B1 N1 O6 Pb2 in P3 by r²SCAN+rVV10 -> enthalpy of formation -1.36 eV atom⁻¹
Cl1 Lu1 Se1 in Pmmn by r²SCAN+rVV10 -> enthalpy of formation -2.32 eV atom⁻¹
Ga4 Na8 Ni3 in P-3m1 by r²SCAN+rVV10 -> enthalpy of formation -0.15 eV atom⁻¹
Cs2 Nb3 O12 Re1 in R3 by r²SCAN -> enthalpy of formation -2.58 eV atom⁻¹
SnRuSe in Pmn21 by r²SCAN+rVV10 -> enthalpy of formation -0.35 eV atom⁻¹
B4 Li1 Nb1 in Pmmm by PBE -> enthalpy of formation -0.45 eV atom⁻¹
Bi1 O4 Ta1 in C2/c by r²SCAN -> enthalpy of formation -2.39 eV atom⁻¹
ZrNI in R-3m by r²SCAN+rVV10 -> enthalpy of formation -1.65 eV atom⁻¹